compound & space group & method & result \\
\hline
monoclinic CuCr$_2$O$_7$·2H$_2$O & P2$_1$/c, monoclinic & r2SCAN+rVV10 shifted to the HSE06 gap & optical absorption edge at 1 μm⁻¹ (direct transitions only) 3.51 eV; theoretical absorption onset relative to the band gap 0.07 eV; optical absorption edge at 10 μm⁻¹ (direct transitions only) 3.61 eV; α$_{direct}$ at λ = 589 nm 0.00 per μm; ideal PCE at 0.5 μm absorber thickness (direct transitions only) 1.1 % \\
RhPdZnGa & P4mm & r2SCAN & absolute value of the nuclear quadrupole coupling constant of zinc 2.95 MHz; highest pure quadrupole resonance frequency of zinc 0.884 MHz; EFG V$_{zz}$ (Ga) 0.11 ×10²¹ V/m²; Ga-site field-gradient asymmetry parameter 0.00; absolute value of the nuclear quadrupole coupling constant of gallium 0.456 MHz; highest pure quadrupole resonance frequency of gallium 0.228 MHz \\
IrBr3 & P-31m & r2SCAN+rVV10 shifted to the HSE06 gap & optical absorption edge at 1 μm⁻¹ (direct transitions only) 3.00 eV; theoretical absorption onset relative to the band gap 0.24 eV; optical absorption edge at 10 μm⁻¹ (direct transitions only) 3.19 eV; α$_{direct}$ at λ = 589 nm 0.00 per μm; ideal PCE at 0.5 μm absorber thickness (direct transitions only) 4.3 % \\
tetragonal Sc$_5$Ni$_4$In & P4/mmm, tetragonal & r2SCAN & 3d-projected electron count per Sc site in the occupied bands 1.9; centroid of the occupied Sc 3d PDOS (E$_F$ = 0) -2.12 eV; 3d-projected electron count per Ni site in the occupied bands 8.9; centroid of the occupied Ni 3d PDOS (E$_F$ = 0) -2.13 eV; 5s-projected electron count per In site in the occupied bands 1.2; centroid of the occupied In 5s PDOS (E$_F$ = 0) -5.80 eV \\
rhombohedral As$_2$Te$_2$Se & R$\bar{3}$m, rhombohedral & r2SCAN+rVV10 & B/G ratio 1.54; longitudinal elastic wave velocity (v$_l$) 3.32 km s⁻¹; transverse sound velocity 1.96 km s⁻¹; average sound velocity 2.17 km s⁻¹; characteristic Debye temperature Θ 216 K; minimum lattice thermal conductivity 0.45 W/(m·K) \\
orthorhombic Cs$_3$Rb$_4$Au$_5$O$_2$ & Immm, orthorhombic & r2SCAN & 5p-projected electron count per Cs site in the occupied bands 5.9; DOS-weighted average of E − E$_{VBM}$ over occupied Cs 5p states -8.92 eV; 4p-projected electron count per Rb site in the occupied bands 6.0; DOS-weighted average of E − E$_{VBM}$ over occupied Rb 4p states -11.76 eV; 5d-projected electron count per Au site in the occupied bands 9.8; DOS-weighted average of E − E$_{VBM}$ over occupied Au 5d states -2.93 eV \\
orthorhombic Gd$_2$AuGe & Amm2, orthorhombic & r2SCAN & atomic volume 24.4 Å³/atom \\
orthorhombic CaAgSi & Imm2, orthorhombic & r2SCAN & bulk modulus K 69 GPa \\
monoclinic BeMnPaO$_5$ & C2/c, monoclinic & r2SCAN+U & hole effective density of states (Nv) at 300 K 1.8e+20 cm^-3; energy separation to the next valence band of the same spin 0.10 eV; absolute energy difference between the majority- and minority-spin VBMs 0.19 eV \\
trigonal PbUCl$_6$ & P$\bar{3}$1c, trigonal & r2SCAN+U & bulk modulus K 16 GPa \\
Ca2Rh2Zn15 & R-3m & r2SCAN & mean Bader atomic volume of calcium 13.8 Å3; mean Bader atomic volume of rhodium 18.8 Å3; mean Bader atomic volume of zinc 15.4 Å3 \\
orthorhombic Hf$_2$Zn$_3$Ga$_3$ & Pmmm, orthorhombic & r2SCAN & absorptive part of the interband relative permittivity at 3 eV 23; absorptive part of the interband relative permittivity at 5 eV 11 \\
tetragonal Sc$_9$GaAl$_2$ & P4/mmm, tetragonal & r2SCAN & on-site magnetic moment m_Ga -0.08 μB; on-site magnetic moment m_Al -0.06 μB \\
monoclinic Na$_2$PaUS$_6$ & P2$_1$/c, monoclinic & HSE06 & theoretical energy band gap 2.23 eV \\
orthorhombic BaBr2 & Pnma & r2SCAN+rVV10 & b-axis hole effective mass 1.6 m0; hole effective mass along a 1.7 m0; hole effective mass along the c axis 3.9 m0 \\
rhombohedral NaCeMnWO$_6$ & R3m, rhombohedral & r2SCAN+U & effective mass of electrons 5.80 m0 \\
tetragonal Zr$_2$Ti$_5$Co$_2$Zn & P4/mbm, tetragonal & r2SCAN & net spin moment 0.06 μ_B/atom \\
orthorhombic Cu$_3$Te$_2$Se & Imm2, orthorhombic & r2SCAN & atomic volume 23.2 Å³/atom \\
BaLaO2Cl & P4mm & r2SCAN+rVV10 shifted to the HSE06 gap & optical absorption edge at 1 μm⁻¹ (direct transitions only) 4.90 eV; theoretical absorption onset relative to the band gap 0.31 eV; optical absorption edge at 10 μm⁻¹ (direct transitions only) 5.76 eV; α$_{direct}$ at λ = 589 nm 0.00 per μm; ideal PCE at 0.5 μm absorber thickness (direct transitions only) 0.0 % \\
triclinic AgSn$_4$(PO$_4$)$_6$ & P$\bar{1}$, triclinic & r2SCAN & mean Bader atomic volume of silver 18.1 Å3; mean Bader atomic volume of tin 9.4 Å3; mean Bader atomic volume of phosphorus 2.7 Å3; mean Bader atomic volume of oxygen 15.7 Å3 \\
monoclinic Tl$_2$PbTcBr$_8$ & P2/m, monoclinic & r2SCAN+rVV10 & mean net atomic charge of Tl from Bader analysis 0.70 e; mean net atomic charge of Pb from Bader analysis 1.22 e; mean net atomic charge of Tc from Bader analysis 1.41 e; mean net atomic charge of Br from Bader analysis -0.50 e \\
hexagonal Zr$_2$Co$_3$Si & P6$_3$/mmc, hexagonal & r2SCAN & density of states at the Fermi level 0.75 per eV per atom \\
tetragonal Fr$_2$CrF$_5$ & P4/mmm, tetragonal & r2SCAN+U & largest local spin moment inside an integration sphere 2.39 μB \\
monoclinic Rb$_2$WO$_2$F$_4$ & C2/m, monoclinic & r2SCAN & mean net atomic charge of Rb from Bader analysis 0.91 e; mean net atomic charge of W from Bader analysis 3.24 e; mean net atomic charge of O from Bader analysis -1.11 e; mean net atomic charge of F from Bader analysis -0.71 e \\